{"compound": "Sn6Te5", "space_group": "#12", "method": "r²SCAN", "density ρ [g/cm^3]": 6.339, "mean nearest-neighbour distance [angstrom]": 3.097, "a-axis length [angstrom]": 7.348, "cell length b [angstrom]": 13.72, "lattice parameter c [angstrom]": 7.593, "angle β between the conventional lattice vectors a and c [°]": 112.4}
{"compound": "L12 Pt3Ag", "method": "vdW-DF-C09", "density of states within about 0.4 eV of the Fermi energy [states/eV per atom]": 0.882}
{"compound": "Ba2CaRuSe6", "space_group": "#12", "method": "GGA-PBEsol", "a-axis length [angstrom]": 9.495, "cell length b [angstrom]": 11.87, "lattice parameter c [angstrom]": 6.690, "density ρ [g/cm^3]": 5.522, "mean nearest-neighbour distance [angstrom]": 2.691, "average distance between Ru and its 6 nearest neighbours [angstrom]": 2.536}
{"compound": "MnGaGe", "space_group": "#129", "method": "PBEsol+DMFT", "largest paramagnetic-state d-shell local moment at long times [μ_B]": 1.825, "maximum short-time (τ = 0) d-shell moment [μ_B]": 2.521}